DFT results

- TlHSO4 (space group P21/m): r2SCAN electron effective mass at 10° from c* 0.55 m_0, electron effective mass along b 0.64 m_0, electron mass 10° off the a-axis 0.73 m_0
- LuCmTe₃ (space group Cmcm, no. 63): r2SCAN+rVV10 maximum spin moment within an atomic sphere 6.86 μB
- Mg₅In₂Al (space group I4/mmm, no. 139): r2SCAN number of electrons in occupied 5s states per In atom 1.4, centroid of the occupied In 5s PDOS (EF = 0) -5.49 eV, number of electrons in occupied 5p states per In atom 2.8, centroid of the occupied In 5p PDOS (EF = 0) -3.10 eV, number of electrons in occupied 3p states per Al atom 3.5, centroid of the occupied Al 3p PDOS (EF = 0) -2.45 eV
- cubic Co₂NbSn: r2SCAN + SOC total spin magnetisation (μ₀M_spin) 0.60 T [observed: saturation moment per atom 0.13 μB (L2_1)]
- AuRh₂Te₄ (space group C2/m, no. 12): r2SCAN volume per atom 24 Å³/atom
- Fr₂(O₂)F₆ (space group P1, no. 1): r2SCAN shortest O–O bond length 1.16 Å, shortest F–F bond length 1.66 Å, distance between the nearest oxygen and fluorine atoms 1.70 Å, distance between the nearest francium and fluorine atoms 3.01 Å
- La₃Cu₃As₄ (space group I4̄3d, no. 220): r2SCAN number of electrons in occupied 5d states per La atom 2.2, number of electrons in occupied 4f states per La atom 0.2, centroid of the occupied La 4f PDOS (E_VBM = 0) -1.82 eV, number of electrons in occupied 3d states per Cu atom 9.7, centroid of the occupied Cu 3d PDOS (E_VBM = 0) -3.27 eV, number of electrons in occupied 4s states per As atom 1.6
- Sc₁₂TiAl₃ (space group P4/mmm, no. 123): r2SCAN N(EF) 0.87 per eV per atom
- TiNbMn₂ (space group Fm3̄m, no. 225): r2SCAN reflectivity (450 nm) 60 %, reflectivity (550 nm) 59 %, reflectivity (633 nm) 55 %, reflectivity (650 nm) 54 %
- Ca₂HgO₂Cl₂ (space group C2/m, no. 12): r2SCAN shifted to the HSE06 gap photon energy at which the direct absorption coefficient reaches 1 μm⁻¹ 5.32 eV, theoretical absorption onset energy minus bandgap 0.38 eV, photon energy at which the direct absorption coefficient reaches 10 μm⁻¹ 5.77 eV, direct optical absorption coefficient α at λ = 589 nm 0.00 per μm, ideal solar cell efficiency for a 0.5 μm thick absorber with direct absorption only 0.0 %
- MgAgSn₂ (space group P4/mmm, no. 123): r2SCAN mean Bader effective charge QB of Mg 1.54 e, mean Bader effective charge QB of Ag -0.42 e, mean Bader effective charge QB of Sn -0.56 e
- RbPbTiCl₆ (space group P1, no. 1): r2SCAN+U+rVV10 Ti magnetic moment 0.82 μB